crystal	symmetry	functional	result	experiment
KNaLiP	R3m	GGA-PBEsol	elastic constant C44 6.82 GPa; ν_H 0.229; v_L (polycrystal) 4.592 km/s; transverse wave speed c_T in a polycrystalline solid 2.722 km/s; Debye characteristic temperature from elastic data 303.7 K	-
tetragonal GeO2	I41/amd, No. 141	PET-OMAD-S (machine-learned potential)	elastic constant C44 85.96 GPa; ν_H 0.285; v_L (polycrystal) 7.298 km/s; transverse wave speed c_T in a polycrystalline solid 4.003 km/s; Debye characteristic temperature from elastic data 607.1 K	GeO2 (amorphous): Poisson's ratio 0.192, Debye temperature 309 K (low-temperature limit); GeO2 (rutile, P42/mnm): longitudinal speed of sound 8.56 km/s (298 K), transverse speed of sound 4.902 km/s (293 K, Hill average of single-crystal elastic constants, ultrasonic pulse)
tetragonal CuZrP2	P4/nmm, No. 129	MACE-MPA-0 (machine-learned potential)	elastic constant C44 48.64 GPa; ν_H 0.316; v_L (polycrystal) 6.055 km/s; transverse wave speed c_T in a polycrystalline solid 3.138 km/s; Debye characteristic temperature from elastic data 423.9 K	-
tetragonal Rh3NiAl4	P4/mmm, No. 123	MACE-MPA-0 (machine-learned potential)	elastic constant C44 111.1 GPa; ν_H 0.288; v_L (polycrystal) 6.522 km/s; transverse wave speed c_T in a polycrystalline solid 3.556 km/s; Debye characteristic temperature from elastic data 499.9 K	-
tetragonal WCu4	I4/mmm, No. 139	GGA-PBEsol	elastic constant C44 114.1 GPa; ν_H 0.331; v_L (polycrystal) 4.986 km/s; transverse wave speed c_T in a polycrystalline solid 2.508 km/s; Debye characteristic temperature from elastic data 363.0 K	-
tetragonal InGa2AlSb4	I-4, No. 82	PET-OMAD-S (machine-learned potential)	elastic constant C44 33.05 GPa; ν_H 0.276; theoretical Vickers hardness (H_v, empirical model) 3.758 GPa; v_L (polycrystal) 3.894 km/s; transverse wave speed c_T in a polycrystalline solid 2.167 km/s; Debye characteristic temperature from elastic data 231.0 K	-
tetragonal CaZrPt2Sn	I-4m2, No. 119	PET-OMat-S (machine-learned potential)	elastic constant C44 17.61 GPa; ν_H 0.398; v_L (polycrystal) 3.723 km/s; transverse wave speed c_T in a polycrystalline solid 1.531 km/s; Debye characteristic temperature from elastic data 182.6 K	-
tetragonal CrCu2Pd	P4/mmm, No. 123	MACE-MPA-0 (machine-learned potential)	elastic constant C44 85.32 GPa; ν_H 0.318; v_L (polycrystal) 4.909 km/s; transverse wave speed c_T in a polycrystalline solid 2.535 km/s; Debye characteristic temperature from elastic data 353.3 K	-